Computed values

Formula; Space group; System; Functional; Remark; Result
NiTe (nickel(II) telluride); R3m; lattice parameters set to PdTe values; DFT-r2SCAN; -; lowest zone-center optical phonon frequency (negative if imaginary) 66.52 1/cm
Rh4GaAl3; P4/mmm; -; AM05; -; computed band-gap energy 0.0 eV
SnAlTiPbO6; Pm; -; DFT (LDA); -; D(E) averaged from about 0.4 eV below to about 0.4 eV above EF 0.213 states/eV per atom
VTa2MoC3; R3m; -; DFT-r2SCAN; -; computed band-gap energy 0.0 eV
Sn2GeSi; Pmm2; under uniaxial strain of -1.5% in the [010] direction; SCAN; -; D(E) averaged from about 0.2 eV below to about 0.2 eV above EF 0.047 states/eV per atom
RhSrGe3; I4mm; under 5 GPa pressure; SevenNet-0 (machine-learned potential); without LO-TO splitting; highest phonon wavenumber at q = 0 (without LO–TO splitting) 230 1/cm
Ti3Te; Pm-3n; -; OFR2; -; E_form -0.4 eV atom⁻¹
Al7GaN4Sb4; R3m; -; SOGGA11; doubtful: it includes the strain energy of another functional's geometry; E_form -0.5 eV atom⁻¹
GaFe3Si2; P6/mmm; (0001)-plane biaxial strain: -0.8%; HSE03; -; "D(E) averaged from about 0.4 eV below to about 0.4 eV above EF 0.291 states/eV per atom; highest spin magnetic moment among all atomic sites 2.585 Bohr magnetons; strain energy 1.833 meV atom⁻¹; average in-plane stress (tensile positive) -2.726 GPa"
Y2OSeF2; R-3m; -; DFT-r2SCAN; -; average volume per atom 16 Å3/atom
LaAgF4; P4/mmm; -; DFT-HSE06; -; computed band-gap energy 4.8 eV
ZnSn2O3; C2/m; -; MACE-MPA-0 (machine-learned potential); -; average volume per atom 17 Å3/atom
Li2CrOF5; Cm; -; PET-OMat-S (machine-learned potential); -; "shear modulus (VRH average) 22.74 GPa; VRH-averaged elastic modulus E 57.52 GPa; ν_VRH 0.265; vL (polycrystal) 5.079 km s⁻¹; polycrystalline transverse sound velocity 2.873 km s⁻¹; Debye temperature from elastic constants 417.3 K"
MgSnSeO6; P312; -; DFT-HSE06; -; computed direct gap Eg,dir 3.827 eV
Be3HgS2Se2; Cmm2; -; HISS; -; average volume per atom 18 Å3/atom
L21 GaNi2V; -; -; DFT (LDA); -; "elastic tensor component C44 122.1 GPa; ν_VRH 0.414"
Zr3Se5Te; P3m1; -; rVV10; without LO-TO splitting; highest phonon wavenumber at q = 0 (without LO–TO splitting) 242 1/cm
TlIrZrMg; F-43m; -; TM; -; E_form -0.3 eV atom⁻¹
KRb3Cs2At6; Cm; -; optB88-vdW; -; E_form -1.6 eV atom⁻¹
TaMoW2; Fm-3m; -; DFT-PBEsol; -; average volume per atom 16 Å3/atom
Au4Rh3Pt2; Fmm2; -; PBEsol+DMFT; -; "largest paramagnetic-state d-shell local moment at long times 0.362 Bohr magnetons; largest instantaneous d-shell magnetic moment 1.294 Bohr magnetons; quasiparticle mass renormalization 1.306"
ZnPdSr2N; P4/mmm; -; DFT-PBEsol; -; "bulk resistivity × MFP, basal plane 23.09 10⁻¹⁶ Ω m²; ρ0 × λ (∥ c) 14.13 10⁻¹⁶ Ω m²; ν_VRH 0.260; vL (polycrystal) 4.310 km s⁻¹; polycrystalline transverse sound velocity 2.454 km s⁻¹; Debye temperature from elastic constants 295.1 K"
ZnRh2Pd; I-4m2; -; DFT-PBEsol; doubtful; "direction-averaged Drude plasma frequency 3.501 eV; basal-plane Drude plasma energy ħω_p 3.918 eV; ρ0 × λ (∥ c) 22.31 10⁻¹⁶ Ω m²"
Al4ZnAs4Se; R3m; -; DFT-PBEsol; -; E_form -0.5 eV atom⁻¹